First-principles data

* Rb2GaH3 (space group R3m, rhombohedral): DFT-r2SCAN ΔE_f -0.25 eV/atom
* Dy8Ge5C2 (space group I-4, tetragonal): DFT-r2SCAN ΔE_f -0.85 eV/atom
* BaZn2AlP3 (space group P4_2/mmc, tetragonal): LAK ΔE_f -0.69 eV/atom
* Ac2FeCrO6 (space group R-3, rhombohedral): r2SCAN+U ΔE_f -3.01 eV/atom